First-principles data

orthorhombic Sb2Se3 in Pnma, substitutional tungsten on the antimony site, on the 4c site with 5 Se neighbours at a mean 2.84 Å by HSE06 (remark: this charge state isn't settled) → minimum W–Se interatomic distance in charge state +3 2.27 Å, W displacement from the ideal lattice site, charge state +3 0.73 Å, minimum W–Se interatomic distance in charge state +2 2.27 Å, W displacement from the ideal lattice site, charge state +2 0.78 Å, minimum W–Se interatomic distance in charge state 0 2.47 Å, W displacement from the ideal lattice site, charge state 0 0.29 Å